{"compound": "Cu3Ga3Se4Br4", "space_group": "No. 23", "method": "r2SCAN+D4", "ρ [g cm⁻³]": 5.04, "formation energy with respect to competing phases [meV per atom]": 5}
{"compound": "Ba2HgBr6", "space_group": "No. 148", "method": "an independent-particle absorption spectrum (r2SCAN, shifted to HSE06's gap)", "absorption onset (α = 1 μm⁻¹) [eV]": 3.51, "ion-clamped dielectric constant within the independent-particle approximation (IPA)": 3.80, "Abbe number V_d": 18.4, "polarization anisotropy of the absorption onset [eV]": 0.34, "calculated absorption onset relative to the band gap [eV]": 0.37}
{"compound": "LuCl3", "space_group": "P63/mmc", "method": "r2SCAN+D4", "electron band mass [m_e]": 0.81}
{"compound": "ZrAuIn", "space_group": "F-43m", "method": "QSGW with the vertex", "quasiparticle band gap from QSGW including vertex corrections [eV]": 0.53, "lowest direct QP bandgap (QSGW incl. vertex correction) [eV]": 0.63}